Computed values

r²SCAN+rVV10//rev-vdW-DF2 predicts that an adlayer of atomic H on Si-terminated PtSi(011) (axes b < a < c) (1.58 nm² cell) (remark: not checked against measurements; the surface itself rearranges) has an average formation energy per adsorbed species at 15.2 per square nanometre, relative to H2 in the gas phase of -0.16 eV, an average formation energy per adsorbed species at 17.7 per square nanometre, relative to H2 in the gas phase of -0.06 eV, an average formation energy per adsorbed species at 20.3 per square nanometre, relative to H2 in the gas phase of 0.02 eV and an average formation energy per adsorbed species at 23.4 per square nanometre, relative to H2 in the gas phase of 0.14 eV.

RPBE on rescaled r²SCAN geometries gives a freestanding [110]-oriented nanowire, 1.65 nm in diameter, of Mo1 Si2 (space group I4/mmm) (72 atoms per unit cell, composition Mo24Si48) a density of states at the Fermi level of 0.418 states/(eV atom).

transition-state theory on HSE06-D3(BJ)//r²SCAN+rVV10 predicts that the reaction O-H* + SiMe3(OMe) → O-SiMe3* + MeOH (SiMe3(OMe) = methoxytrimethylsilane) on amorphous SiO2 surface with an OH density of 4.1 nm⁻² (A = 1.45 nm², P = 10 Pa) (remark: r2SCAN+rVV10 missed its lab check on sticking probabilities; one patch of a glass that a learned potential made; the slab has a lower form) has a log10 of the net rate per site in s⁻¹ at 150 °C, ignoring competing reactions of -8.8, a log10 of the net rate per site in s⁻¹ at 250 °C, ignoring competing reactions of -7.6, a log10 of the net rate per site in s⁻¹ at 350 °C, ignoring competing reactions of -6.8 and a log10 of the net rate per site in s⁻¹ at 450 °C, ignoring competing reactions of -6.2.

rev-vdW-DF2//r²SCAN+rVV10 predicts that the reaction HCl(g) → HCl(surface, split or whole) on rearranged NH2/NH-terminated amorphous Si3N4 after adsorption of 5.2 HCl/nm² (surface unit cell of 1.16 nm²) (remark: not checked against measurements; a rebuilt layer, which a real surface needn't reach; its edge-sharing tetrahedra may be unusually reactive; one patch of a glass that a learned potential made) has a mean energy of reaction for building up this coverage from zero of -1.43 eV and an avg. reaction energy, initial coverage 3.4 nm⁻², final coverage as stated of -1.06 eV.

r2SCAN gives a Zn atom (bonded to 3 O; 2.32 Å from the defect) at an O vacancy holding one H (charge +1; as H on metal; the missing O was bonded to 1 In and 2 Zn; nearest metals In at 1.9 Å, Zn at 2.2 Å, Zn at 2.3 Å, Zn at 3.3 Å and In at 4.1 Å) in reduced-density amorphous InGaZnO4 (ρ = 5.24 g cm⁻³) (remark: not checked against measurements; a learned potential made the glass; includes a lasting rearrangement of the glass; without the cell's charged background, about 0.2 eV higher per unit of positive charge; with the core hole its sign may differ) a Zn 1s binding energy shift in the initial-state approximation, relative to the Zn mean in the pristine film of 0.45 eV and a defect-induced initial-state shift in the Zn 1s binding energy of the same atom of 0.25 eV.

r2SCAN gives an interstitial C atom in monoclinic HfO2 (N↑ − N↓ equivalent to 0 μB at q = +4 and 1 μB at q = +3, higher-lying local minimum at q = +3) (remark: one charge is never the lowest (negative U); this method missed its lab check) a (+4/+3) thermodynamic transition level above the valence band edge of 3.70 eV and a (+4/+3) thermodynamic transition level below the conduction band edge of 0.88 eV.

PBEsol predicts that randomly distributed substitutional O on N sites in N1 W2 (space group I4_1/amd) (N-site fraction 36%, overall site fraction 12.0/100) has a density of states at the Fermi level of 0.56 states/(eV atom).

transition-state theory on ωB97M-V//r²SCAN+rVV10 gives the reaction C5H13O3Si* + H* → C5H14O3Si at a full inhibitor layer of trimethoxy(propyl)silane (bound by Si(nPr)(OMe)3 + H* → SiC5H13O2* + CH4O; 1.6 per nm²) on amorphous Ta2O5 surface with an OH density of 4.7 nm⁻² (1.27 nm² surface unit cell) (remark: r2SCAN+rVV10 missed its lab check on layers' densities and losses; a higher saddle may lie on the way; one patch of a glass that a learned potential made; other bonds change too; the slab has a lower form) an Arrhenius Ea of the forward reaction at 250 °C of 1.39 eV, a log10 of the forward rate constant in s⁻¹ at 250 °C of -1.2 and a base-10 logarithm of the reverse rate coefficient in s⁻¹ at 250 °C of 3.8.